At the DFT (PBEsol) level, Al5P4As in I-4 (external pressure of 0.5 GPa) (remark: without LO-TO splitting) shows a highest optical phonon frequency at Γ of 434 cm⁻¹.